Relaxed structures from a DFT study of Al on In's site at the P core of the 30° Shockley partial in InP (F-43m)

They can include metastable forms and reference structures, such as a clean host or a free molecule. Learned potentials proposed many of the starting structures, and made any amorphous part.

The defect in the dipole's cell (AlIn287P288, charge +2), relaxed in r2SCAN:
576
Lattice="22.3452 -20.4671 0.9988 21.172 20.4671 -0.9253 0 0 16.707" pbc="T T T"
P 13.011 9.774 -0.4
P 27.517 9.783 -0.254
In 15.436 10.621 -0.277
In 29.911 10.653 -0.341
P 15.467 13.188 -0.259
P 17.883 6.351 -0.222
P 25.143 6.376 -0.188
In 20.3 7.207 -0.187
In 27.542 7.232 -0.247
P 20.28 9.767 -0.207
In 22.693 10.621 -0.202
P 22.7 13.179 -0.167
In 17.894 14.035 -0.18
In 25.106 14.033 -0.201
P 22.81 2.967 -0.099
In 17.947 3.791 -0.144
In 25.208 3.824 -0.122
P 17.965 16.598 -0.093
P 25.135 16.589 -0.12
In 20.393 17.467 -0.068
Al 15.813 0.43 0.031
In 22.938 0.415 0.037
P 13.629 -0.431 0.135
In 20.703 -2.983 0.175
In 13.571 -3 0.29
In 27.992 -2.995 0.252
P 30.527 -7.239 0.4
P 32.971 -3.759 0.388
In 11.187 -6.549 0.48
In 32.947 -6.353 0.494
P 11.25 -4.032 0.488
P 8.748 -7.274 0.617
In 6.354 -3.009 0.734
In 35.415 -2.973 0.83
P 6.413 -0.446 0.865
In 4.076 0.466 0.986
P 42.946 -0.439 1.083
In 40.554 0.429 1.139
P 35.648 -0.419 1.234
P 4.414 3.001 1.24
In 6.867 3.829 1.303
P 6.924 6.385 1.422
In 35.962 3.922 1.501
P 35.978 6.459 1.549
P 10.007 -0.636 1.624
In 9.363 7.195 1.62
P 11.899 2.919 1.717
P 33.548 3.152 1.718
In 31.142 7.297 1.705
P 31.135 9.837 1.73
In 11.798 10.65 1.669
In 14.323 3.786 1.833
P 14.255 6.349 1.759
P 28.762 6.395 1.835
P 16.655 9.777 1.821
In 26.311 10.631 1.841
In 28.803 3.844 1.903
P 21.524 6.374 1.909
In 16.67 7.217 1.852
In 23.932 7.225 1.9
P 23.905 9.779 1.884
In 19.074 10.625 1.878
P 19.094 13.186 1.911
P 26.309 13.185 1.873
In 21.509 14.041 1.929
P 19.187 2.975 1.965
P 26.421 2.968 1.971
In 21.595 3.821 1.98
P 21.569 16.6 2.017
In 23.982 17.468 1.993
P 31.309 -0.456 2.078
P 16.874 -0.374 2.05
P 24.174 -0.444 2.124
In 12.279 0.412 2.128
In 19.307 0.426 2.115
In 26.565 0.417 2.098
In 33.546 0.674 2.14
In 21.946 -16.615 2.238
P 19.532 -17.481 2.28
P 22.007 -14.058 2.329
In 24.427 -13.21 2.338
In 21.996 -6.389 2.342
P 21.928 -3.835 2.268
In 24.339 -2.996 2.28
In 17.089 -2.935 2.273
In 17.216 -13.175 2.388
P 24.446 -10.651 2.372
P 17.206 -10.627 2.421
In 19.615 -9.782 2.373
In 26.868 -9.812 2.42
P 19.584 -7.228 2.357
P 26.857 -7.249 2.392
In 14.756 -6.393 2.443
P 14.711 -3.837 2.405
P 29.237 -3.842 2.372
In 31.66 -2.993 2.427
In 29.279 -6.409 2.469
In 9.973 -3.1 2.471
P 31.728 -10.695 2.567
In 12.377 -9.806 2.561
P 12.361 -7.26 2.605
P 34.165 -7.235 2.607
In 7.537 -6.433 2.714
In 36.6 -6.42 2.82
P 7.569 -3.883 2.772
In 7.843 0.428 2.797
P 36.661 -3.852 2.902
In 39.111 -3.019 3.001
P 2.974 -0.439 3.089
In 0.585 0.436 3.143
P 39.363 -0.464 3.217
In 37.002 0.415 3.295
P 8.143 2.927 3.375
P 37.116 2.98 3.551
In 10.601 3.718 3.746
P 10.589 6.302 3.73
In 34.78 7.287 3.656
In 32.343 4.006 3.813
P 32.35 6.522 3.797
In 13.011 7.187 3.831
P 13.012 9.767 3.774
In 29.926 10.66 3.832
In 27.549 7.243 3.927
P 27.526 9.795 3.921
In 15.433 10.623 3.9
P 15.459 13.192 3.921
P 15.532 2.971 3.978
P 30.018 2.983 3.984
In 17.956 3.818 4.035
P 17.89 6.375 3.956
P 25.151 6.378 3.986
In 20.308 7.222 3.991
P 20.288 9.78 3.969
In 22.701 10.634 3.975
P 22.717 13.193 4.008
In 17.886 14.032 4.001
In 25.127 14.053 3.974
P 22.815 2.969 4.076
In 25.211 3.825 4.053
P 17.947 16.594 4.096
P 25.194 16.614 4.053
In 20.372 17.46 4.114
P 27.732 -0.46 4.222
P 20.558 -0.432 4.195
In 15.669 0.424 4.193
In 22.958 0.418 4.197
In 30.093 0.422 4.162
P 23.133 -17.474 4.325
In 25.558 -16.614 4.334
In 20.712 -2.982 4.346
In 18.346 -16.61 4.381
P 25.63 -14.057 4.431
In 20.807 -13.198 4.424
P 23.208 -7.24 4.439
In 18.374 -6.37 4.439
P 18.305 -3.812 4.359
P 25.563 -3.848 4.388
In 27.98 -3.007 4.435
P 13.231 -0.434 4.363
P 18.396 -14.054 4.464
In 28.056 -13.216 4.501
P 28.09 -10.653 4.52
P 20.815 -10.64 4.46
In 16.007 -9.786 4.52
In 23.231 -9.798 4.457
P 15.977 -7.238 4.514
In 25.626 -6.406 4.469
In 13.478 -2.982 4.473
P 13.605 -10.644 4.615
In 30.518 -9.813 4.635
P 30.529 -7.236 4.577
P 32.984 -3.761 4.565
In 11.116 -6.354 4.667
In 32.951 -6.355 4.67
P 11.061 -3.765 4.685
P 8.736 -7.257 4.794
In 6.439 -2.998 4.901
In 35.444 -3.008 4.992
P 6.742 -0.439 4.989
In 4.295 0.426 5.127
P 42.881 -0.446 5.276
In 40.501 0.434 5.347
In 33.547 0.667 5.327
P 35.785 -0.467 5.385
P 4.449 2.98 5.405
In 6.89 3.811 5.46
P 6.936 6.374 5.584
In 35.976 3.92 5.653
P 35.981 6.457 5.73
In 9.369 7.195 5.789
In 11.801 10.649 5.843
P 11.846 2.884 5.927
P 33.57 3.13 5.857
In 31.137 7.302 5.907
P 31.132 9.84 5.913
In 14.278 3.789 6.041
P 14.235 6.353 5.951
P 28.757 6.398 6.012
In 16.66 7.212 6.031
P 16.652 9.775 5.997
In 26.309 10.625 6.017
P 19.192 2.976 6.136
P 26.416 2.967 6.149
In 28.796 3.847 6.057
P 21.528 6.376 6.084
In 23.935 7.224 6.073
P 23.903 9.777 6.06
In 19.073 10.623 6.054
P 19.097 13.184 6.085
P 26.3 13.177 6.055
In 21.513 14.042 6.101
P 31.434 -0.412 6.229
In 21.599 3.823 6.154
P 21.576 16.601 6.183
In 23.988 17.477 6.15
P 16.962 -0.429 6.264
P 24.149 -0.444 6.314
In 19.358 0.426 6.271
In 26.539 0.416 6.301
In 21.935 -16.609 6.42
In 17.101 -2.979 6.45
P 19.52 -17.477 6.461
P 22.003 -14.052 6.508
In 24.42 -13.198 6.517
P 24.446 -10.641 6.549
P 19.576 -7.22 6.535
In 21.991 -6.388 6.522
P 14.712 -3.853 6.531
P 21.92 -3.833 6.45
P 29.253 -3.828 6.547
In 24.332 -2.995 6.46
In 17.218 -13.174 6.565
P 17.205 -10.626 6.605
In 19.614 -9.776 6.551
In 26.869 -9.804 6.6
P 26.863 -7.241 6.569
In 14.759 -6.405 6.601
In 29.286 -6.398 6.646
In 31.675 -2.958 6.593
In 12.112 0.401 6.56
P 31.731 -10.695 6.74
In 12.376 -9.816 6.697
P 12.361 -7.272 6.694
P 34.165 -7.236 6.785
In 7.528 -6.45 6.902
In 9.929 -3.1 6.913
In 36.597 -6.415 7.005
P 7.53 -3.905 6.993
P 36.648 -3.844 7.101
In 39.094 -3.003 7.188
P 3.004 -0.428 7.181
In 7.685 0.443 7.225
In 0.61 0.437 7.265
P 39.285 -0.441 7.423
In 36.908 0.476 7.53
P 8.094 2.962 7.578
P 9.937 -0.628 7.738
P 37.101 3.018 7.738
In 34.768 7.298 7.832
In 10.565 3.738 7.944
P 10.579 6.317 7.911
In 32.35 3.912 7.969
P 32.362 6.456 7.967
In 13.001 7.205 8.017
P 13.01 9.779 7.954
In 29.907 10.645 8.012
P 17.897 6.387 8.131
In 27.541 7.229 8.107
P 20.286 9.782 8.147
P 27.513 9.779 8.099
In 15.437 10.624 8.076
P 15.468 13.191 8.095
P 15.56 2.973 8.152
P 29.998 3.002 8.154
In 17.97 3.836 8.206
In 25.206 3.822 8.232
P 25.142 6.374 8.165
In 20.314 7.227 8.167
In 22.699 10.628 8.152
P 22.701 13.184 8.187
In 17.894 14.037 8.174
In 25.107 14.035 8.153
P 25.132 16.59 8.233
In 30.175 0.465 8.287
P 22.809 2.966 8.255
P 17.966 16.599 8.26
In 20.394 17.468 8.286
P 20.53 -0.43 8.401
P 27.795 -0.442 8.383
In 15.862 0.44 8.39
In 22.934 0.414 8.39
P 23.143 -17.475 8.491
In 25.569 -16.615 8.493
In 20.698 -2.981 8.528
P 13.525 -0.482 8.493
In 18.345 -16.606 8.565
P 18.396 -14.05 8.643
P 25.635 -14.059 8.596
In 20.807 -13.192 8.603
P 20.816 -10.634 8.637
In 23.233 -9.793 8.636
P 23.211 -7.235 8.615
In 18.363 -6.378 8.627
In 25.63 -6.398 8.644
P 18.291 -3.823 8.559
P 25.571 -3.839 8.563
In 13.55 -3.036 8.644
In 27.988 -2.994 8.605
In 28.065 -13.229 8.668
P 28.093 -10.662 8.694
In 15.989 -9.784 8.698
P 15.956 -7.231 8.696
P 32.972 -3.761 8.742
P 13.577 -10.62 8.794
In 30.52 -9.819 8.811
P 30.528 -7.24 8.753
In 11.177 -6.565 8.834
In 32.949 -6.355 8.847
P 11.228 -4.052 8.843
P 8.739 -7.283 8.971
In 6.349 -3.008 9.088
In 35.416 -2.974 9.184
P 6.396 -0.445 9.222
In 4.063 0.467 9.34
P 42.946 -0.438 9.436
In 40.554 0.429 9.493
P 35.648 -0.419 9.587
P 4.411 3.001 9.594
In 6.865 3.828 9.658
P 6.925 6.385 9.776
In 35.962 3.922 9.855
P 35.978 6.459 9.903
P 9.979 -0.639 9.981
In 9.364 7.194 9.976
In 11.8 10.648 10.027
P 11.897 2.917 10.074
P 33.548 3.152 10.072
P 14.249 6.375 10.124
In 31.141 7.294 10.059
P 31.133 9.834 10.083
In 14.307 3.818 10.209
P 28.76 6.393 10.189
In 16.671 7.225 10.209
P 16.655 9.785 10.177
P 23.905 9.779 10.238
In 19.076 10.63 10.233
In 26.31 10.629 10.195
P 26.307 13.183 10.227
P 19.185 2.975 10.315
P 26.419 2.967 10.325
In 21.594 3.823 10.333
In 28.802 3.842 10.257
P 21.526 6.376 10.263
In 23.933 7.225 10.255
P 19.094 13.19 10.265
In 21.51 14.043 10.284
In 23.982 17.469 10.347
P 31.308 -0.457 10.43
P 21.568 16.602 10.371
P 24.163 -0.442 10.485
In 12.25 0.407 10.497
In 19.344 0.427 10.5
In 26.557 0.416 10.453
In 33.545 0.673 10.493
P 19.532 -17.481 10.633
In 21.945 -16.614 10.591
P 21.922 -3.831 10.625
In 24.334 -2.994 10.635
P 16.942 -0.42 10.561
P 22.007 -14.056 10.681
In 17.215 -13.175 10.742
In 24.427 -13.209 10.691
P 24.446 -10.65 10.724
In 19.613 -9.775 10.728
P 19.577 -7.22 10.717
P 26.856 -7.249 10.743
In 21.992 -6.386 10.697
P 29.235 -3.842 10.724
In 17.101 -2.972 10.656
P 17.205 -10.626 10.775
In 26.868 -9.811 10.773
In 14.754 -6.399 10.797
In 29.278 -6.409 10.821
P 14.71 -3.846 10.758
In 9.964 -3.103 10.825
In 31.659 -2.994 10.779
P 31.73 -10.696 10.921
In 12.376 -9.811 10.915
P 12.358 -7.266 10.958
P 34.166 -7.237 10.962
In 7.534 -6.436 11.068
P 7.562 -3.886 11.126
In 36.601 -6.421 11.175
In 7.828 0.427 11.152
P 36.662 -3.852 11.256
In 39.111 -3.019 11.356
P 2.971 -0.438 11.447
In 0.582 0.437 11.499
P 39.364 -0.464 11.571
In 37.002 0.415 11.648
P 8.141 2.925 11.73
P 37.116 2.98 11.905
In 34.78 7.286 12.01
In 10.6 3.716 12.103
P 10.589 6.3 12.088
P 13.011 9.766 12.136
In 32.343 4.006 12.166
P 32.35 6.522 12.151
In 13.01 7.187 12.203
In 29.925 10.659 12.185
P 15.532 2.964 12.335
P 30.018 2.983 12.337
P 17.889 6.373 12.309
P 25.15 6.378 12.342
In 20.306 7.221 12.345
In 27.549 7.242 12.281
P 20.288 9.78 12.323
P 27.525 9.794 12.275
In 15.433 10.623 12.258
In 22.701 10.633 12.329
P 15.459 13.191 12.276
In 25.127 14.052 12.329
P 22.813 2.968 12.43
In 17.954 3.817 12.388
In 25.21 3.824 12.407
P 22.717 13.193 12.362
In 17.886 14.032 12.357
P 25.194 16.614 12.408
In 30.093 0.422 12.514
P 17.947 16.594 12.451
In 20.372 17.46 12.469
P 27.732 -0.46 12.574
P 20.558 -0.432 12.592
In 15.667 0.423 12.634
In 22.959 0.418 12.57
P 23.131 -17.474 12.678
In 18.346 -16.61 12.734
In 25.556 -16.614 12.688
P 25.563 -3.848 12.74
In 20.713 -2.982 12.709
P 13.227 -0.438 12.722
P 18.396 -14.054 12.818
P 25.629 -14.057 12.784
In 20.807 -13.198 12.776
P 20.814 -10.64 12.812
In 23.231 -9.798 12.81
P 23.207 -7.24 12.791
In 18.373 -6.369 12.811
In 25.626 -6.407 12.821
P 18.305 -3.811 12.754
In 13.478 -2.987 12.825
In 27.98 -3.008 12.787
In 28.056 -13.216 12.855
P 28.09 -10.652 12.873
In 16.007 -9.787 12.875
P 15.976 -7.238 12.87
P 30.529 -7.236 12.929
P 32.984 -3.761 12.918
P 13.605 -10.645 12.97
In 30.518 -9.813 12.988
In 11.115 -6.357 13.019
In 32.951 -6.355 13.024
P 11.06 -3.768 13.035
P 8.735 -7.258 13.147
In 6.439 -3 13.256
In 35.444 -3.008 13.346
P 6.742 -0.44 13.347
In 4.296 0.426 13.484
P 42.881 -0.446 13.633
P 35.786 -0.467 13.739
In 40.501 0.434 13.702
In 33.547 0.667 13.677
P 4.448 2.98 13.759
In 6.889 3.812 13.813
P 6.934 6.375 13.938
In 35.976 3.92 14.007
P 35.981 6.457 14.084
In 9.367 7.195 14.144
P 33.57 3.13 14.21
In 11.798 10.652 14.201
P 11.852 2.881 14.283
P 14.24 6.325 14.316
In 31.138 7.304 14.261
P 31.133 9.842 14.267
In 14.294 3.753 14.418
In 28.797 3.848 14.411
P 21.525 6.373 14.438
P 28.758 6.399 14.366
In 16.658 7.202 14.388
In 23.932 7.223 14.428
P 16.651 9.766 14.352
P 23.903 9.776 14.414
In 19.072 10.618 14.409
In 26.308 10.625 14.371
P 19.097 13.18 14.439
P 26.302 13.177 14.409
P 19.189 2.974 14.488
P 26.417 2.968 14.502
In 21.597 3.82 14.508
In 21.512 14.039 14.456
P 21.577 16.599 14.537
In 23.989 17.476 14.505
P 31.435 -0.411 14.581
P 24.16 -0.446 14.674
In 19.322 0.426 14.655
In 26.547 0.417 14.657
P 19.52 -17.478 14.815
In 21.935 -16.61 14.773
P 21.926 -3.837 14.807
In 24.337 -2.997 14.816
In 17.089 -2.946 14.832
P 16.895 -0.381 14.772
P 22.003 -14.054 14.86
In 17.218 -13.175 14.919
In 24.42 -13.199 14.87
P 24.446 -10.642 14.901
In 19.615 -9.782 14.906
P 19.581 -7.227 14.896
P 26.864 -7.241 14.921
In 21.995 -6.391 14.877
P 14.711 -3.85 14.886
P 29.253 -3.828 14.899
In 31.676 -2.957 14.946
In 12.141 0.403 14.927
P 17.206 -10.626 14.96
In 26.869 -9.804 14.953
P 12.363 -7.269 15.047
In 14.76 -6.402 14.956
In 29.287 -6.398 14.998
P 31.73 -10.694 15.094
In 12.377 -9.813 15.051
P 34.164 -7.234 15.14
In 7.531 -6.449 15.256
P 7.537 -3.902 15.347
In 9.937 -3.099 15.264
In 36.597 -6.415 15.36
P 36.647 -3.844 15.455
In 39.093 -3.003 15.542
P 3.007 -0.429 15.538
In 0.613 0.436 15.621
In 7.705 0.444 15.576
P 39.284 -0.442 15.777
In 36.907 0.476 15.884
P 8.098 2.964 15.93
P 9.965 -0.626 16.09
P 37.101 3.018 16.092
In 34.768 7.3 16.185
In 10.568 3.738 16.296
In 32.351 3.913 16.322
P 10.579 6.317 16.264
P 32.363 6.458 16.321
In 13.003 7.198 16.37
P 15.566 2.818 16.515
P 30 3.003 16.508
In 30.181 0.466 16.64
P 27.803 -0.442 16.737
P 23.143 -17.475 16.845
In 25.569 -16.616 16.847
P 20.538 -0.433 16.754
In 18.345 -16.607 16.918
P 18.296 -3.825 16.913
P 25.577 -3.841 16.917
P 18.397 -14.052 16.997
P 25.633 -14.059 16.95
In 20.808 -13.197 16.957
In 28.063 -13.228 17.022
P 28.091 -10.661 17.048
P 20.819 -10.64 16.99
In 23.235 -9.796 16.989
P 15.957 -7.23 17.05
P 23.216 -7.239 16.968
In 18.364 -6.38 16.981
In 25.633 -6.4 16.998
P 13.578 -10.619 17.147
In 15.99 -9.783 17.052
In 30.518 -9.818 17.164
